Simulation summary

Task: estimate the HSE06 on r2SCAN geometries result for an In atom (bonded to 5 O at 2.05 to 2.18 Å) in a-InGaZnO4 (cooling rate 3 K/ps) (no defects, quench #3) (remark: such values missed their lab check, which had only other elements; a learned potential made the glass).
Answer: C_Q (e²qQ/h) of ¹¹⁵In 157 MHz